Calculated properties

Task: estimate the DFT-r2SCAN result for an O atom (bonded to 1 In, 1 Ga and 2 Zn; 2.69 Å from the defect) at an O vacancy holding two H (charge +2; as one H on metal and a hydroxyl; the missing O was bonded to 3 In and 1 Zn; nearest metals In at 2.1 Å, In at 2.3 Å, Zn at 2.3 Å, In at 2.6 Å and Ga at 3.3 Å) in a-InGaZnO (In:Ga:Zn = 4:1:1) (remark: such values missed their lab check; a learned potential made the glass; the sign means little, as η is near 1).
Answer: ¹⁷O quadrupole coupling constant (C_Q) 2.73 MHz and asymmetry parameter of the nuclear quadrupole interaction 0.91

Task: estimate the DFT-HSE06 result for a Se_O center in monoclinic gallia (charge +3, spin 1/2, on the O site with 3 Ga at a mean 1.91 Å, about C1 symmetry, nucleus: Ga with 5 O at 1.89 to 2.03 Å and 1 Se at 2.63 Å, 2.63 Å from the atom with the most spin) (remark: this charge is never the stable one; the isotropic part lacks core polarization).
Answer: principal value of A(⁶⁹Ga) closest to zero -16.7 MHz, ⁶⁹Ga principal hyperfine coupling constant (second largest in magnitude) -36.6 MHz and ⁶⁹Ga principal hyperfine coupling constant (largest in magnitude) -37.6 MHz

Q: What does r2SCAN+rVV10 give for the reaction As-Se + H2 → As-H + H-Se of one molecule with one As-Se bond in glassy As2Se3 (at one 2.46 Å bond picked as typical, with the attacked As bonded to 3 Se, and the leaving Se to 1 Se and 1 As at an angle of 108° to the bond, with the molecule beside it, before it reacts) (remark: a learned potential made the glass)?
A: The leaving-group distance d(As–Se_lg) at the attacked As is 2.45 angstrom, the r(As_attacked–H_mol) for the molecule's attacking atom is 3.79 angstrom, the r(attacking H···transferred H) is 0.75 angstrom and the distance between the leaving-group selenium and the transferring hydrogen is 3.20 angstrom.

Task: estimate the RPBE on r2SCAN geometries result for Fe_i diffusion in RuSi (ruthenium monosilicide) [Pm-3m] (remark: not checked against measurements).
Answer: barrier to long-range 3D migration 0.22 eV and solution energy at the highest saddle point, relative to bulk Fe 5.67 eV

Q: What does DFT-HSE06 give for an interstitial H atom close to the interface of HfO2/SiO2 with Si0.75Ge0.25(001) pseudomorphically strained to Si (1.4 Å into the amorphous SiO2 from interface 4, the lower (001) face of Si0.75Ge0.25 against SiO2, bonded to 1 Si at charge +1, bonded to 1 Si at charge -1) (remark: one site in one model; its rebonding leaves an atom further out short of a bond; this method missed its lab check)?
A: The energy of the +1/0 transition level relative to the valence-band edge of Si0.75Ge0.25 is 0.19 eV, the E_C − E_t (+1/0, Si0.75Ge0.25) is 0.73 eV, the thermodynamic transition level ε(+1/0) relative to the valence band maximum of amorphous HfO2 is 3.69 eV, the depth of the (+1/0) defect level below the conduction band edge of amorphous HfO2 is 1.86 eV, the thermodynamic transition level ε(+1/0) relative to the valence band maximum of amorphous SiO2 is 4.28 eV and the depth of the (+1/0) defect level below the conduction band edge of amorphous SiO2 is 3.19 eV.

Task: estimate the r2SCAN+rVV10 result for the band of the N-H stretch of weakly hydrogen-bonded NH bonded to two Si (the lower in wavenumber of 2 such; one mode per cell) at the reacting site before the step N-HfCl3* + NH3 → N-HfCl2(NH2)* + HCl (earlier: HfCl4 binds at N-H and loses Cl as HCl) on β-Si3N4(0001) surface terminated with 6.0 NH2 and 6.0 NH per nm² (1.5 nm² per periodic cell).
Answer: mean internuclear distance r of the bonds taking part in the stretch 1.023 angstrom, Cartesian harmonic force constant k coupling the two atoms along their bond 37.6 eV/Å² and hydrogen-to-nitrogen distance in the hydrogen bond 2.26 angstrom

Q: What does harmonic transition-state theory on rev-vdW-DF2 give for the reaction SiH3Cl* → SiH3* + Cl* on Si-terminated tetragonal MoSi2(112) precovered with 2.4 (CH3)3CN per nm² (1.65 nm² cell) (remark: this method missed its lab check on clean surfaces' barriers; the barrier may be too low, as DFT didn't follow the whole path)?
A: The log10 of the forward rate constant in s⁻¹ at 200 °C is -1.0, the log10 of the forward rate constant in s⁻¹ at 300 °C is 1.4, the log10 of the forward rate constant in s⁻¹ at 400 °C is 3.1, the common logarithm of the rate constant of the back reaction in s⁻¹ per site, at 300 °C and unit coverages is -4.0 and the common logarithm of the reaction probability per surface collision from the gas phase at 300 °C, layer blocking not included is -11.0.

Q: What does harmonic transition-state theory on r2SCAN+rVV10//rev-vdW-DF2 give for the reaction Al(CH2CHCH2)(CH3)* → Al(CH3)* + CH2CHCH2* on Al-terminated NiAl(100) (remark: the same calculation in rev-vdW-DF2 missed its lab check on barriers)?
A: The log10 of the forward rate constant in s⁻¹ at 200 °C is 12.9, the log10 of the forward rate constant in s⁻¹ at 300 °C is 12.8, the log10 of the forward rate constant in s⁻¹ at 400 °C is 12.8 and the common logarithm of the rate constant of the back reaction in s⁻¹ per site, at 300 °C and unit coverages is 2.3.

Task: estimate the HSE06-D3(BJ)//r2SCAN+rVV10 result for the reaction O-H* + SnEt4 → O-SnEt3* + C2H6 (first ligand exchange) on hydroxylated rutile SnO2 (110) surface with terminal and bridging OH densities of 4.7 and 4.7 nm⁻² respectively (in-plane supercell area 1.29 nm²) (remark: r2SCAN+rVV10 missed its lab check on barriers; other bonds change too; sensitive to the slab's thickness).
Answer: energy barrier measured from the adsorbed state 1.21 eV, apparent activation energy (TS relative to the separated reactants) 0.42 eV, reverse activation energy from the adsorbed products 1.96 eV and energetic span δE, max(E_j − E_i) with state j after state i, desorption included 1.21 eV

Task: estimate the r2SCAN + Boltzmann transport result for CaNiIn4 [Cmcm] (remark: this method missed its lab check).
Answer: phonon-limited electrical resistivity along a at 295 K 9.53 μΩ cm, ρ_b(295 K), phonon-limited 20.9 μΩ cm, c-axis phonon-limited resistivity at 295 K 15.3 μΩ cm and direction-averaged phonon-limited resistivity at 295 K 13.7 μΩ cm

Task: estimate the DFT-PBEsol result for Y/Mo co-doped tetragonal Hf0.5Zr0.5O2 (P42/nmc) with 12.5% Y and 6.25% Mo on the cation sites (relaxed lattice parameters and positions (zero stress), one Hf13Zr13Y4Mo2O64 SQS, no configurational averaging) (remark: the same calculation in r2SCAN+rVV10 missed its lab check; the tetragonal cell is distorted, and is tetragonal only on average).
Answer: relative energy (polar Pca2_1 phase = 0) -12.2 meV per formula unit

Q: What does harmonic transition-state theory on rev-vdW-DF2 give for the dissociation of adsorbed MoCl5 into adsorbed MoCl4 and adsorbed Cl on the Si-terminated (110) surface of Mo3Si precovered with 7.4 Cl per nm² (slab cell with a surface area of 1.35 nm²) (remark: this method missed its lab check on clean surfaces' barriers; the layer rearranges into a higher form than its reference, and a lower one may exist; may be too fast, as any rise to the separated fragments isn't counted)?
A: The log10 of the forward rate constant in s⁻¹ at 200 °C is 1.7, the log10 of the forward rate constant in s⁻¹ at 300 °C is 3.1, the log10 of the forward rate constant in s⁻¹ at 400 °C is 4.0 and the common logarithm of the reaction probability per surface collision from the gas phase at 300 °C, layer blocking not included is -7.2.

Task: estimate the LAK on r2SCAN geometries result for an In atom (bonded to 5 O; 3.96 Å from the defect) at an O vacancy with one H 2.9 Å away (charge -1; as H on metal; the missing O was bonded to 1 Ga and 2 Zn; the metals nearest to the vacant site are Ga at 1.5 Å, Zn at 1.7 Å, Zn at 1.8 Å, Zn at 2.7 Å and Ga at 3.3 Å) in a-InGaZnO (In:Ga:Zn = 1:3:6) (remark: such values missed their lab check, which had only other elements; a learned potential made the glass; metals trap two of the electrons, and in HSE06 such forms are almost never as stable as charge +1).
Answer: ¹¹⁵In NQCC (C_Q) 191 MHz

Q: What does ωB97M-V//ωB97X-D3(BJ) give for the gas-phase dissociation ZrCl3(dmae)⁻ → ZrCl3⁻ + dmae (dmae: 2-dimethylaminoethoxo) (remark: not checked against measurements; a ground state's spin is unsure)?
A: The fragmentation energy at 0 K is 5.07 eV.

Task: estimate the ωB97M-V/SMD//B3LYP-D4 result for the solution-phase Si-Si bond oxidation of SiHF2-SiH3 (Si cluster model, oxidizer: H2SO5, solvent: water) (3 more explicit waters, c(etchant) = 1 mol/L, etchant preassembled, oxidation in multiple steps) (remark: this method missed its lab check; the change with temperature is unreliable).
Answer: Gibbs free energy barrier at 80 °C (largest rise from the reactants or any preceding minimum) 80.3 kJ/mol, log10 of the per-bond transition state theory rate in s⁻¹ at 80 °C with 1 M preformed etchant complex 1.0, Gibbs free energy barrier at 130 °C (largest rise from the reactants or any preceding minimum) 89.8 kJ/mol and log10 of the per-bond transition state theory rate in s⁻¹ at 130 °C with 1 M preformed etchant complex 1.3

Task: estimate the r2SCAN+rVV10 result for a T-phase (P42/nmc) Hf0.5Zr0.5O2 (110) film with 12 layers of metal ions and vacuum on both sides (orientation given in the axes of a 3.6 × 3.6 × 5.2 Å cell, Hf planes alternating with Zr planes, both faces clean) (remark: not checked against measurements; it may have no barrier to the lower form; only metastable; the k-mesh can miss a band edge).
Answer: VBM depth below the mean vacuum level of the two faces 7.41 eV and depth of the conduction band minimum below the vacuum level, averaged over both faces 3.37 eV

Q: What does RPBE on r2SCAN geometries give for an extra B atom in amorphous Ti47N33O20 (relaxed from the largest voids, mean over sites) (remark: not checked against measurements; a learned potential made the glass)?
A: The incorporation energy with respect to bulk B is 0.86 eV.

Q: What does RPBE on r2SCAN geometries give for Cd on Ti's site in Ti5Si3 [P63/mcm] (the lowest of the inequivalent sites, rich limits set by the pure elements or spontaneous vacancies, ignoring other compounds) (remark: not checked against measurements)?
A: The defect formation energy of dissolved Cd, Ti-rich chemical potentials, bulk Cd reference is 1.92 eV and the defect formation energy of dissolved Cd, Si-rich chemical potentials, bulk Cd reference is 0.72 eV.

Task: estimate the HSE06 on r2SCAN geometries result for a Zn atom (neighbours O at 1.90, 1.92, 2.00 and 2.19 Å; nearest metal Ga at 3.06 Å; 2.63 Å from the defect) at interstitial H (charge +1; as a hydroxyl; nearest metals Zn at 2.4 Å, Ga at 2.5 Å, Zn at 2.6 Å, Ga at 2.6 Å and Zn at 2.8 Å) in amorphous Ga-Zn mixed oxide with a molar Ga-to-Zn ratio of 1:5 (remark: such values missed their lab check; a learned potential made the glass).
Answer: ⁶⁷Zn quadrupolar coupling constant C_Q 27.2 MHz and asymmetry parameter of the nuclear quadrupole interaction 0.69

Q: What does HISS give for a regular Si-Si bond with added S near the interface of SiO2 on Si0.75Ge0.25(001) strained to Si (1.6 Å into the Si0.75Ge0.25 from interface 1) (remark: one site in one model; shallow levels aren't counted)?
A: The charge state stable throughout the band gap of Si0.75Ge0.25 is 0.00 e.

Q: What does r2SCAN on HSE06 geometries give for a nearest-neighbor Ti_Si–Cl_C pair in 4H-carborundum (4H polytype, charge +1, spin 1, on the quasi-cubic site of C and the quasi-cubic site of Si, about Cs symmetry, nucleus: Si with 4 C at 1.87 to 1.90 Å, 4.8 Å from the atom with the most spin, mean of 2 alike) (remark: the ground state is unsure)?
A: The spin density integrated over the atom's Voronoi cell is 0.019 electrons.

Task: estimate the DFT-HSE06 result for interstitial F in a stack of amorphous ZrO2 between TiN(001) electrodes with 5.2 extra O per nm² (2.4 Å from the outermost atomic plane of the electrode at interface 1, 8.6×10¹³ cm⁻²) (remark: one site in one model; only metastable here).
Answer: number of electrons donated to the metal gate by the defect, Bader partitioning -0.43 and Q_Bader(F) -0.76 e

Task: estimate the rev-vdW-DF2 result for the elementary step CO* → C* + O* on a NbSi2(10-12) slab with Si termination and 13.7 Si/nm² precoverage (slab cell with a surface area of 1.53 nm²) (remark: this method missed its lab check on clean surfaces' barriers; the surface itself rearranges; the layer has a lower arrangement that the search missed).
Answer: activation barrier relative to the adsorbed reactant 0.84 eV

Task: estimate the CCSD(T)//ωB97X-D3(BJ) result for the gas-phase dissociative ionization e⁻ + AsMe2(NEtMe) → AsMe2 + NEtMe⁺ (rearranged) + 2 e⁻ (remark: not checked against measurements).
Answer: 0 K thermochemical threshold energy 7.70 eV